First-principles data

an O vacancy with added 2 F near the interface of amorphous SiO2 on amorphous InGaZnO4, 0.3 Å into the amorphous SiO2 from interface 1 / HSE06 (remark: one site in one model; involves a charge at which the stack's own anions bond to each other; this method missed its lab check) / thermodynamic charge-state transition energy (+2/+1) measured from the valence band top of amorphous InGaZnO4 0.03 eV